A Zn atom (bonded to 4 O; 2.66 Å from the defect) at interstitial H (charge +1; as a hydroxyl; nearest metals Zn at 2.3 Å, Zn at 2.3 Å, Zn at 2.5 Å, Zn at 2.5 Å and In at 2.6 Å) in amorphous In-Zn oxide (In:Zn = 1:3) was studied in LAK on r²SCAN geometries (remark: such values missed their lab check; a learned potential made the glass), where its electric quadrupole interaction constant C_Q(⁶⁷Zn) equals -5.9 MHz.

A Zn atom (bonded to 4 O; 3.90 Å from the defect) at interstitial H (charge -1; as H on metal; nearest metals Zn at 1.6 Å, Zn at 1.7 Å, In at 2.7 Å, In at 3.4 Å and Ga at 3.6 Å) in a-InGaZnO (In:Ga:Zn = 5:1:6) was studied in r2SCAN (remark: such values missed their lab check; a learned potential made the glass; usually not the lowest form at this charge; includes a lasting rearrangement of the glass), where its electric quadrupole interaction constant C_Q(⁶⁷Zn) equals -18.4 MHz and its asymmetry parameter η of the electric field gradient tensor equals 0.77.

Within r²SCAN with semicore states, a Zn atom (bonded to 4 O at 1.93 to 2.13 Å) in a-In-Zn-O (cation ratio In:Zn = 1:5) (pristine, quenched model 1) (remark: such values missed their lab check; a learned potential made the glass) is found to have an electric quadrupole interaction constant C_Q(⁶⁷Zn) of -21.5 MHz.

A Zn atom (bonded to 4 O at 1.90 to 2.05 Å) in amorphous-phase InGaZnO$_4$ (pristine, quenched model 7) was studied in r²SCAN with semicore states (remark: such values missed their lab check; a learned potential made the glass; the sign means little, as η is near 1), where its electric quadrupole interaction constant C_Q(⁶⁷Zn) equals 18.9 MHz.

A Zn atom (bonded to 5 O at 1.90 to 2.46 Å) in amorphous In-Ga-Zn oxide (In:Ga:Zn = 10:1:1) (defect-free, quenched sample 1) was studied in r2SCAN (remark: such values missed their lab check; a learned potential made the glass; the sign means little, as η is near 1), where its electric quadrupole interaction constant C_Q(⁶⁷Zn) equals 21.9 MHz and its asymmetry parameter η of the electric field gradient tensor equals 0.90.

Within r2SCAN, a Zn atom (bonded to 4 O; 2.74 Å from the defect) at interstitial H (charge -1; as a hydroxyl; nearest metals Ga at 2.5 Å, Zn at 2.6 Å, Zn at 2.6 Å, In at 2.6 Å and Zn at 2.7 Å) in a-InGaZnO (In:Ga:Zn = 1:1:4) (remark: such values missed their lab check; a learned potential made the glass; it may ionize in a larger cell; metals trap two of the electrons, and in HSE06 such forms are almost never as stable as charge +1) is found to have an electric quadrupole interaction constant C_Q(⁶⁷Zn) of -14.7 MHz and an asymmetry parameter η of the electric field gradient tensor of 0.56.

Within LAK on r²SCAN geometries, a Zn atom (neighbours O at 1.92 and 1.92 Å; H at 1.55 Å; nearest metal Zn at 2.90 Å; 1.55 Å from the defect) at an O vacancy holding two H (charge 0; as two H on metals; the missing O was bonded to 1 In and 2 Zn; nearest metals Zn at 2.2 Å, In at 2.2 Å, Zn at 2.4 Å, In at 2.9 Å and Zn at 3.2 Å) in amorphous In-Ga-Zn oxide (In:Ga:Zn = 2:1:3) (remark: such values missed their lab check; a learned potential made the glass) is found to have an electric quadrupole interaction constant C_Q(⁶⁷Zn) of 58.6 MHz and an asymmetry parameter η of the electric field gradient tensor of 0.40.

A Zn atom (bonded to 5 O; to 4 O without the defect; 2.41 Å from the defect) at interstitial H (charge -1; as a hydroxyl; nearest metals Zn at 2.4 Å, In at 2.6 Å, In at 2.7 Å, In at 2.7 Å and In at 2.8 Å) in a-InGaZnO (In:Ga:Zn = 5:1:3) was studied in r2SCAN (remark: such values missed their lab check; a learned potential made the glass; it may ionize in a larger cell; metals trap two of the electrons, and in HSE06 such forms are almost never as stable as charge +1), where its electric quadrupole interaction constant C_Q(⁶⁷Zn) equals 18.9 MHz and its asymmetry parameter η of the electric field gradient tensor equals 0.61.

Within LAK on r²SCAN geometries, a Zn atom (bonded to 4 O; 2.35 Å from the defect) at interstitial H (charge +1; as a hydroxyl; nearest metals Zn at 2.3 Å, Zn at 2.6 Å, Zn at 2.7 Å, In at 2.8 Å and In at 2.8 Å) in a-InGaZnO (In:Ga:Zn = 4:2:3) (remark: such values missed their lab check; a learned potential made the glass) is found to have an electric quadrupole interaction constant C_Q(⁶⁷Zn) of -13.7 MHz.

A Zn atom (bonded to 4 O; 3.49 Å from the defect) at interstitial H (charge -1; as H on metal; nearest metals Ga at 1.6 Å, Zn at 1.9 Å, Ga at 2.5 Å, Zn at 3.2 Å and Zn at 3.5 Å) in a-InGaZnO (In:Ga:Zn = 1:3:6) was studied in LAK on r²SCAN geometries (remark: such values missed their lab check; a learned potential made the glass; usually not the lowest form at this charge), where its electric quadrupole interaction constant C_Q(⁶⁷Zn) equals 24.5 MHz.

A Zn atom (with a share of the trapped electrons; neighbours O at 1.93, 2.05 and 2.25 Å; nearest metal Ga at 2.41 Å; 4.02 Å from the defect) at interstitial H (charge -1; as a hydroxyl; nearest metals Zn at 2.3 Å, Zn at 2.3 Å, Ga at 2.5 Å, Ga at 2.8 Å and In at 3.0 Å) in a-InGaZnO (In:Ga:Zn = 1:1:2) was studied in HSE06 on r²SCAN geometries (remark: such values missed their lab check; a learned potential made the glass; metals trap two of the electrons, and in HSE06 such forms are almost never as stable as charge +1), where its electric quadrupole interaction constant C_Q(⁶⁷Zn) equals 30.8 MHz and its asymmetry parameter η of the electric field gradient tensor equals 0.85.

A Zn atom (neighbours O at 1.96, 1.97, 1.97 and 1.98 Å; nearest metal In at 2.94 Å; 2.2 Å from the defect) at an O vacancy (charge +2; the missing O was bonded to 2 In and 1 Zn; nearest metals In at 2.1 Å, Zn at 2.2 Å, In at 2.3 Å, Zn at 2.9 Å and In at 2.9 Å) in a-In-Zn-O (cation ratio In:Zn = 1:1) was studied in LAK on r²SCAN geometries (remark: such values missed their lab check; a learned potential made the glass), where its electric quadrupole interaction constant C_Q(⁶⁷Zn) equals -10.3 MHz and its asymmetry parameter η of the electric field gradient tensor equals 0.83.

A Zn atom (bonded to 4 O at 1.89 to 2.14 Å) in a-InGaZnO (In:Ga:Zn = 1:3:2) (pristine, quenched model 4) was studied in HSE06 on r²SCAN geometries (remark: such values missed their lab check; a learned potential made the glass), where its electric quadrupole interaction constant C_Q(⁶⁷Zn) equals -33.5 MHz.

A Zn atom (bonded to 4 O; 3.77 Å from the defect) at an O vacancy holding two H (charge 0; as two H on metals; the missing O was bonded to 4 In; nearest metals In at 2.3 Å, In at 2.6 Å, In at 2.6 Å, In at 2.8 Å and Zn at 3.0 Å) in amorphous In-Zn oxide (In:Zn = 1:2) was studied in HSE06 on r²SCAN geometries (remark: such values missed their lab check; a learned potential made the glass), where its electric quadrupole interaction constant C_Q(⁶⁷Zn) equals -13.1 MHz.

A Zn atom (bonded to 4 O; 3.89 Å from the defect) at an O vacancy holding one H (charge +1; as H on metal; the missing O was bonded to 2 In and 2 Zn; nearest metals Zn at 1.8 Å, In at 2.1 Å, In at 2.5 Å, Zn at 2.6 Å and In at 3.1 Å) in a-InGaZnO (In:Ga:Zn = 3:1:2) was studied in HSE06 on r²SCAN geometries (remark: such values missed their lab check; a learned potential made the glass), where its electric quadrupole interaction constant C_Q(⁶⁷Zn) equals -15.4 MHz.

Within LAK on r²SCAN geometries, a Zn atom (neighbours O at 1.93, 1.95 and 1.97 Å; H at 1.71 Å; nearest metal Zn at 2.77 Å; 1.71 Å from the defect) at interstitial H (charge -1; as H on metal; nearest metals Zn at 1.7 Å, Zn at 1.7 Å, In at 2.7 Å, In at 3.2 Å and Zn at 3.4 Å) in a-InGaZnO (In:Ga:Zn = 2:1:2) (remark: such values missed their lab check; a learned potential made the glass; usually not the lowest form at this charge) is found to have an electric quadrupole interaction constant C_Q(⁶⁷Zn) of 10.0 MHz and an asymmetry parameter η of the electric field gradient tensor of 0.28.

Within r²SCAN with semicore states, a Zn atom (bonded to 4 O at 1.92 to 2.04 Å) in a-InGaZnO (In:Ga:Zn = 1:2:1) (pristine, quenched model 3) (remark: such values missed their lab check; a learned potential made the glass) is found to have an electric quadrupole interaction constant C_Q(⁶⁷Zn) of 15.9 MHz.

Within r2SCAN, a Zn atom (bonded to 4 O; 3.77 Å from the defect) at interstitial H (charge +1; as a hydroxyl; nearest metals Zn at 2.5 Å, Zn at 2.7 Å, Zn at 2.8 Å, Ga at 2.8 Å and Ga at 3.1 Å) in a-Ga-Zn-O (cation ratio Ga:Zn = 1:2) (remark: such values missed their lab check; a learned potential made the glass; includes a lasting rearrangement of the glass) is found to have an electric quadrupole interaction constant C_Q(⁶⁷Zn) of 18.5 MHz and an asymmetry parameter η of the electric field gradient tensor of 0.59.

A Zn atom (bonded to 4 O; 3.88 Å from the defect) (the higher in coupling of 2 such) at an O vacancy holding one H (charge -1; as H on metal; the missing O was bonded to 4 Zn; nearest metals Zn at 1.8 Å, Zn at 1.8 Å, Zn at 2.2 Å, Zn at 2.7 Å and Zn at 3.3 Å) in a-Ga-Zn-O (cation ratio Ga:Zn = 1:5) was studied in HSE06 on r²SCAN geometries (remark: such values missed their lab check; a learned potential made the glass; metals trap two of the electrons, and in HSE06 such forms are almost never as stable as charge +1), where its electric quadrupole interaction constant C_Q(⁶⁷Zn) equals 10.7 MHz.

A Zn atom (bonded to 4 O; 3.22 Å from the defect) at an O vacancy holding two H (charge +2; as one H on metal and a hydroxyl; the missing O was bonded to 2 In and 2 Zn; nearest metals Zn at 1.9 Å, In at 2.2 Å, In at 2.2 Å, Zn at 2.6 Å and Zn at 3.5 Å) in amorphous In-Ga-Zn oxide (In:Ga:Zn = 2:1:1) was studied in r2SCAN (remark: such values missed their lab check; a learned potential made the glass), where its electric quadrupole interaction constant C_Q(⁶⁷Zn) equals 14.1 MHz and its asymmetry parameter η of the electric field gradient tensor equals 0.72.